W(NtBu)2(NMe2)2 adsorbed on chlorinated monoclinic HfO2(-111), with 2.3 terminal Cl and 6.9 bridging Cl per nm², non-dissociative adsorption, θ = 0.57 nm⁻² / r2SCAN+rVV10 / shortest nonbonded distance from adsorbate H to surface Cl: 2.89 Å
Pt(MeCp)Me3 adsorbed on Si(100)-(2×1), with one Cl on each dimer atom, coverage 0.85 per nm², intact / r2SCAN+rVV10 / shortest nonbonded distance from adsorbate H to surface Cl: 2.79 Å / largest change in Pt-C bond length on adsorption: 0.014 Å
HF adsorbed on Ge(111), with one Cl on each top Ge atom, coverage 0.80 per nm², intact / r2SCAN+rVV10 / shortest nonbonded distance from adsorbate H to surface Cl: 2.66 Å / largest change in F-H bond length on adsorption: 0.004 Å